Computed values

We ran PBEsol ΔSCF on r²SCAN geometries on a nitrogen-on-boron antisite complexed with oxygen on the nitrogen site in h-BN (at the measured lattice, charge +1, atom: O with 2 B at 1.38 Å, part of the defect) (remark: such values missed their lab check) and found that its core-level O 1s binding-energy shift (relative to O on N's site at charge +1) is -3.13 eV.

When an O atom (bonded to 2 Si of the surface; one of 2 alike) of reacted RuO4 (split into O2Ru (on Si) and 2 × O (on Si)) on (2×1)-reconstructed Si(100) surface with each dimer atom capped by one F (adsorbed at an areal density of 0.85/nm²) is calculated with PBEsol ΔSCF on r²SCAN+rVV10 geometries (remark: not checked against measurements; other products may be lower), the core-level O 1s binding-energy shift (relative to O bonded to Ru in gaseous RuO4) is -1.66 eV.

When an O atom (neighbours Ga at 1.82 Å (which has 4 O), Ga at 1.87 Å (4 O), Ga at 2.19 Å (5 O); 2.62 Å from the defect) at an O vacancy (charge +2; the missing O was bonded to 2 Ga and 1 Zn; nearest metals Ga at 1.6 Å, Ga at 2.4 Å, Zn at 2.7 Å, Ga at 3.0 Å and Ga at 3.5 Å) in amorphous In-Ga-Zn oxide (In:Ga:Zn = 1:4:1) is calculated with HSE06 ΔSCF on r²SCAN geometries (remark: not checked against measurements; a learned potential made the glass; includes a lasting rearrangement of the glass; without the cell's charged background, about 0.2 eV higher per unit of positive charge), the core-level O 1s binding-energy shift (relative to its element's mean in the defect-free film) is 0.65 eV.

We ran HSE06 ΔSCF on r²SCAN geometries on an O atom (neighbours Ga at 1.84 Å (which has 4 O), Zn at 1.91 Å (4 O), Zn at 2.02 Å (4 O); 3.53 Å from the defect) at an O vacancy holding one H (charge -1; as H on metal; the missing O was bonded to 4 Zn; nearest metals Zn at 1.6 Å, Zn at 1.8 Å, Zn at 1.8 Å, Zn at 2.5 Å and Zn at 3.4 Å) in non-crystalline Ga-Zn oxide of metal composition Ga:Zn = 1:5 (remark: not checked against measurements; a learned potential made the glass; metals trap two of the electrons, and in HSE06 such forms are almost never as stable as charge +1; without the cell's charged background, about 0.2 eV higher per unit of positive charge) and found that its core-level O 1s binding-energy shift (relative to its element's mean in the defect-free film) is -0.61 eV.

When an O atom (bonded to 1 Al at 1.82 Å and 2 Zr at 2.08 to 2.13 Å; 2.5 Å from the defect's centre; at the interface) at an O vacancy (charge 0; 1.8 Å into the amorphous ZrO2 from the interface) in a stack of bilayer of a-ZrO$_2$ on top of a-Al$_2$O$_3$ is calculated with HSE06 ΔSCF (remark: atoms' shifts narrowly missed their lab check; one small model of the interface), the core-level O 1s binding-energy shift (relative to the mean line inside the amorphous ZrO2 without the defect) is 0.25 eV.

When an O atom (bonded to 3 Hf at 2.02 to 2.07 Å; 5.0 Å from the defect's centre; 4.8 Å into the amorphous HfO2 from the other interface) at an O vacancy (charge 0; 4.2 Å into the amorphous HfO2 from the interface) in a stack of 1L MoS$_2$ covered by amorphous HfO$_2$ is calculated with HSE06 ΔSCF on HSE06+D3(BJ) geometries (remark: atoms' shifts narrowly missed their lab check; one small model of the interface), the core-level O 1s binding-energy shift (relative to the mean line inside the amorphous HfO2 without the defect) is 0.28 eV.

When copper on the titanium site in rutile TiO$_2$ (space group P4$_2$/mnm, No. 136) (charge -3, atom: O with 2 Ti at 1.87 Å and 1 Cu at 2.01 Å, 2.0 Å from the defect) is calculated with PBEsol ΔSCF on r²SCAN geometries (remark: such values missed their lab check), the core-level O 1s binding-energy shift (relative to the perfect crystal) is 0.19 eV.

We ran r²SCAN ΔSCF on magnesium on the hafnium site complexed with sulfur on the oxygen site in baddeleyite-type HfO$_2$ (charge 0, on the O site with 3 Hf at 2.04 to 2.14 Å, atom: O with 1 S at 1.70 Å, 1 Mg at 2.10 Å and 2 Hf at 2.20 to 2.45 Å, 1.7 Å from the defect) (remark: such values missed their lab check) and found that its core-level O 1s binding-energy shift (relative to the same site in the perfect crystal) is 1.69 eV, its core-level O 1s binding-energy shift (relative to the mean over O's sites in the perfect crystal) is 1.45 eV, its initial-state part of the O 1s shift (relative to the same site in the perfect crystal) is 1.81 eV and its final-state (screening) part of the O 1s shift (relative to the same site in the perfect crystal) is -0.12 eV.

We ran PBEsol ΔSCF on r²SCAN+rVV10 geometries on an O atom (bonded to Ru, and to 2 In of the surface) of intact adsorbed RuO4 on clean (110)-oriented In$_{0.5}$Ga$_{0.5}$As surface (adsorbed at an areal density of 0.69/nm²) (remark: not checked against measurements; the alloy is an ordered stand-in; a bond of the surface opens; less sure, as electrons probably drifted into a level that the hole pulls down) and found that its core-level O 1s binding-energy shift (relative to O bonded to Ru in gaseous RuO4) is -4.53 eV.

We ran PBEsol ΔSCF on HSE06 geometries on an O atom (bonded to 1 Si at 1.59 Å and 1 Ga at 1.80 Å with an angle of 126°; 4.1 Å from the defect's centre; 0.9 Å into the amorphous SiO2 from the interface at the Ga face (0001) of GaN) at an N vacancy with added O (charge 0; spin moment 1 μB; 1.4 Å into the GaN from the interface at the Ga face (0001) of GaN) in a stack of SiO$_2$/GaN stack with interfaces on the polar GaN faces (remark: atoms' shifts narrowly missed their lab check; one small model of the interface; the mean of any spin-split line) and found that its core-level O 1s binding-energy shift (relative to the mean line inside the amorphous SiO2 without the defect) is -1.57 eV.

We ran LAK ΔSCF on r²SCAN geometries on an O atom (of a hydroxyl; neighbours Zn at 2.05 Å (which has 5 O), Zn at 2.09 Å (5 O), In at 2.27 Å (6 O); H at 1.014 Å; 1.01 Å from the defect) at interstitial H (charge -1; as a hydroxyl; nearest metals Zn at 2.2 Å, In at 2.4 Å, In at 2.6 Å, Zn at 2.7 Å and Zn at 2.8 Å) in In-Ga-Zn oxide (amorphous, 2:1:3 metal atomic ratio) (remark: a learned potential made the glass; it may ionize in a larger cell; metals trap two of the electrons, and in HSE06 such forms are almost never as stable as charge +1; without the cell's charged background, about 0.2 eV higher per unit of positive charge) and found that its core-level O 1s binding-energy shift (relative to its element's mean in the defect-free film) is 0.93 eV.

When an O atom (neighbours Zn at 1.95 Å (which has 4 O), Zn at 1.99 Å (4 O), In at 2.07 Å (5 O), In at 2.20 Å (6 O)) in In-Ga-Zn oxide (amorphous, 4:1:1 metal atomic ratio) (quenched sample no. 6, free of defects) is calculated with r²SCAN ΔSCF (remark: not checked against measurements; a learned potential made the glass), the core-level O 1s binding-energy shift (relative to its element's mean in the defect-free film) is 0.27 eV.

When an O atom (neighbours Zn at 1.91 Å (which has 4 O), Zn at 1.94 Å (4 O), Zn at 1.96 Å (4 O), Ga at 2.05 Å (4 O)) in non-crystalline Ga-Zn oxide of metal composition Ga:Zn = 1:2 (quenched sample no. 7, free of defects) is calculated with r²SCAN ΔSCF (remark: not checked against measurements; a learned potential made the glass), the core-level O 1s binding-energy shift (relative to its element's mean in the defect-free film) is 0.33 eV.

We ran r²SCAN ΔSCF on HSE06 geometries on an O atom (bonded to 2 Si at 1.58 to 1.74 Å with an angle of 141°; 2.7 Å from the defect's centre; 2.5 Å into the amorphous SiO2 from the Si0.75Ge0.25/SiO2 interface at the channel's upper face) at a Si dangling bond (backed by one Ge, one O and one Si) with added O (charge -1; 0.3 Å into the amorphous SiO2 from the Si0.75Ge0.25/SiO2 interface at the channel's upper face) in a stack of HfO$_2$/SiO$_2$ on strained Si$_{0.75}$Ge$_{0.25}$(001) with the in-plane lattice constant of Si (remark: atoms' shifts narrowly missed their lab check; one small model of the interface; the alloy is an ordered stand-in) and found that its core-level O 1s binding-energy shift (relative to the mean line inside the amorphous SiO2 on the channel's upper face without the defect) is -1.81 eV.

When an O atom (bonded to 2 Si at 1.65 to 1.66 Å and 1 Zr at 2.37 Å; 3.6 Å from the defect's centre; 0.7 Å into the amorphous SiO2 from the interface) at interstitial H (charge +1; 0.9 Å into the amorphous ZrO2 from the interface) in a stack of bilayer of a-ZrO$_2$ on top of a-SiO$_2$ is calculated with HSE06 ΔSCF (remark: atoms' shifts narrowly missed their lab check; one small model of the interface; includes a wider rearrangement of the stack), the core-level O 1s binding-energy shift (relative to the same atom without the defect) is 0.07 eV.

We ran HSE06 ΔSCF on r²SCAN geometries on an O atom (neighbours In at 2.10 Å (which has 4 O), In at 2.11 Å (5 O), In at 2.17 Å (5 O); 1.89 Å from the defect) at an O vacancy (charge +2; the missing O was bonded to 2 In and 1 Zn; nearest metals In at 2.4 Å, Zn at 2.6 Å, In at 2.8 Å, In at 3.0 Å and In at 3.1 Å) in non-crystalline In-Zn oxide of metal composition In:Zn = 2:1 (remark: not checked against measurements; a learned potential made the glass; without the cell's charged background, about 0.2 eV higher per unit of positive charge) and found that its core-level O 1s binding-energy shift (relative to its element's mean in the defect-free film) is 0.46 eV.

We ran PBEsol ΔSCF on HSE06 geometries on an O atom (bonded to 3 Hf at 2.09 to 2.17 Å; 4.8 Å from the defect's centre; 3.3 Å into the amorphous HfO2 from the SiO2/HfO2 interface nearest the channel's upper face) at an O vacancy (charge 0; 2.7 Å into the amorphous HfO2 from the SiO2/HfO2 interface nearest the channel's upper face) in a stack of HfO$_2$/SiO$_2$/Si(001) (remark: atoms' shifts narrowly missed their lab check; one small model of the interface; a final state kept from drawing electrons into an empty level; includes this model's interface dipole) and found that its core-level O 1s binding-energy shift (relative to the mean line inside the amorphous SiO2 on the channel's upper face without the defect) is -1.55 eV, its initial-state part of the O 1s shift (relative to the mean line inside the amorphous SiO2 on the channel's upper face without the defect) is -0.19 eV and its final-state (screening) part of the O 1s shift (relative to the mean line inside the amorphous SiO2 on the channel's upper face without the defect) is -1.36 eV.

We ran PBEsol ΔSCF on r²SCAN+rVV10 geometries on an O atom (in C6H15O3Ti; bonded to C and Ti, and to Ga of the surface) of the adsorbed product of the step O-Ti(OiPr)3* + H2O → O-Ti(OH)(OiPr)2* + iPrOH (earlier: Ti(OiPr)4 binds at O-H and loses OiPr as iPrOH) on amorphous InGaZnO4 with 6.9 OH per nm² (coverage 0.86 per nm²) (remark: not checked against measurements; one small patch, and a learned potential made the glass; the surface is metastable, as it has a lower form; the product may have lower forms) and found that its core-level O 1s binding-energy shift (relative to O bonded to C and Ti in gaseous Ti(OiPr)4) is 0.13 eV.

When an O atom (in C4H10AlO; bonded to C and Al, and to Ga of the surface) of reacted AlMe2(OiPr) (split into C4H10AlO (on Ga and O) and CH3 (on Ga)) on clean (010) surface of β-Ga$_2$O$_3$ (adsorbed at an areal density of 0.73/nm²) is calculated with HSE06 ΔSCF on r²SCAN+rVV10 geometries (remark: not checked against measurements; the surface is metastable, as it has a lower form; other products may be lower), the core-level O 1s binding-energy shift (relative to O bonded to C and Al in gaseous AlMe2(OiPr)) is 0.56 eV.

We ran r²SCAN ΔSCF on an O atom (neighbours In at 2.06 Å (which has 6 O), In at 2.07 Å (6 O), In at 2.08 Å (6 O); 3.86 Å from the defect) at an O vacancy holding one H (charge -1; as H on metal; the missing O was bonded to 1 In and 3 Zn; nearest metals Zn at 1.9 Å, Zn at 2.1 Å, Zn at 2.1 Å, In at 2.2 Å and Zn at 3.1 Å) in non-crystalline In-Zn oxide of metal composition In:Zn = 1:3 (remark: not checked against measurements; a learned potential made the glass; it may ionize in a larger cell; metals trap two of the electrons, and in HSE06 such forms are almost never as stable as charge +1; without the cell's charged background, about 0.2 eV higher per unit of positive charge) and found that its core-level O 1s binding-energy shift (relative to its element's mean in the defect-free film) is -0.52 eV.

When fluorine on the oxygen site complexed with a hafnium vacancy in zircon-type HfSiO$_4$ (charge -3, atom: O with 1 Si at 1.58 Å and 1 Hf at 2.05 Å, 2.2 Å from the defect) is calculated with r²SCAN ΔSCF (remark: such values missed their lab check), the core-level O 1s binding-energy shift (relative to the perfect crystal) is -2.19 eV, the initial-state part of the O 1s shift (relative to the perfect crystal) is -2.22 eV and the final-state (screening) part of the O 1s shift (relative to the perfect crystal) is 0.03 eV.

We ran r²SCAN ΔSCF on gallium on the aluminum site complexed with lanthanum on the aluminum site in α-Al$_2$O$_3$ (space group R$\bar{3}$c, No. 167) (charge 0, atom: O with 2 Al at 1.84 to 1.94 Å, 1 Ga at 1.88 Å and 1 La at 2.46 Å, 1.9 Å from the defect) (remark: such values missed their lab check) and found that its core-level O 1s binding-energy shift (relative to the perfect crystal) is -0.54 eV, its initial-state part of the O 1s shift (relative to the perfect crystal) is -0.19 eV and its final-state (screening) part of the O 1s shift (relative to the perfect crystal) is -0.35 eV.

When a surface O atom (bonded to 2 La, and to C of the adsorbate; accepting an H bond from O; level with the adsorbate-free surface's top heavy atom) beside intact adsorbed hexafluoroacetylacetone (enol) on La$_2$O$_3$(0001) (hexagonal, hydroxylated, 10.0 OH/nm²) (adsorbed at an areal density of 0.83/nm²) is calculated with HSE06 ΔSCF on r²SCAN+rVV10 geometries (remark: its lab check passed, but had no case like this; one of several forms of this termination; the surface is metastable, as it has a lower form; the substrate's O line converged slowly; a bond of the surface opens; a little less sure, as it converged slowly), the core-level O 1s binding-energy shift (relative to the substrate's own line) is 2.51 eV.

We ran r²SCAN ΔSCF on HSE06 geometries on an O atom (bonded to 2 Si at 1.63 to 1.64 Å with an angle of 135°; 2.8 Å from the defect's centre; 4.4 Å into the amorphous Si4O5N2 from the other interface) at an O vacancy (charge 0; 4.2 Å into the amorphous Si4O5N2 from the interface) in a stack of Si$_4$O$_5$N$_2$/Si(001) interface (remark: atoms' shifts narrowly missed their lab check; one small model of the interface) and found that its core-level O 1s binding-energy shift (relative to the same atom without the defect) is 0.04 eV.